rev-vdW-DF2//r2SCAN+rVV10 predicts that the reaction O-H* + Ru(EtCp)(dmpd) → O-Ru(EtCp)* + Hdmpd (Ru(EtCp)(dmpd) = (2,4-dimethylpentadienyl)(ethylcyclopentadienyl)ruthenium) at a full inhibitor layer of (dimethylamino)trimethylsilane (bound by SiMe3(NMe2) + H* → SiC3H9* + C2H7N; 0.7 per nm²) on methylated amorphous SiO2 as a model for SiOCH, with 2.8 Si–CH3 nm⁻² and 1.4 OH nm⁻² (supercell area of 1.45 nm²) (remark: not checked against measurements; one patch of a glass that a learned potential made; the slab may have a lower form; the top may be a constrained point on the way into the layer) has a ΔE‡ relative to the separated reactants of 1.16 eV and a ΔE‡ shift of the TS level by the inhibitor (inhibited − uninhibited, best site on each) of 0.68 eV.
optB88-vdW//r2SCAN+rVV10 gives the reaction [C4H10O3Si]H* + HfCl4 → [C4H10O3Si]HfCl3* + HCl at a full inhibitor layer of butyltrihydroxysilane (bound by Si(nBu)(OH)3 + NH2* → SiC4H11O3* + NH3; 3.4 per nm²) on amorphous Si3N4, surface groups: 4.3 NH2/nm² + 4.3 NH/nm² (supercell area of 1.16 nm²) (remark: not checked against measurements; from a constrained structure, not a true saddle; its edge-sharing tetrahedra may be unusually reactive; one patch of a glass that a learned potential made; the slab has a lower form; the top may be a constrained point on the way into the layer) a ΔE‡ relative to the separated reactants of -0.69 eV.